compound  case  method  remark  effective infrared-active mode frequency [1/cm]
tetragonal (P42/nmc) HfO2 with La on 6.25% of the cation sites and P on 6.25% of the cation sites  stress-free, one quasi-random Hf28La2P2O64 cell  r²SCAN+rVV10  the tetragonal cell is distorted, and is tetragonal only on average; the cell is held, and may deform if free  167